With vdW-DF, we obtain for TiIr3O8 [C2/m] (under an applied pressure of 10 GPa) a DOS near EF (about ±0.4 eV) of 0.423 states/eV per atom. Calculations on LiSbS2 [C2/c] (-1% (100) biaxial strain) with PBEsol yield an average volume per atom of 19.4 Å³ per atom. With PBE, we obtain for Pb2AlTaO6 [P4/mmm] a directionally averaged hole effective mass (harmonic mean) of 0.470 m₀. Calculations on CuPF4 [R-3m] with PBE yield an average electron effective mass of 1.31 m₀.